Simulation summary

BaAgAl3 (I4mm, #107), neutral silver antisite on the aluminum site (5-fold site), 25-atom supercell; DFT-r2SCAN; DOS within ~0.4 eV of E_F: 0.399 states/eV per atom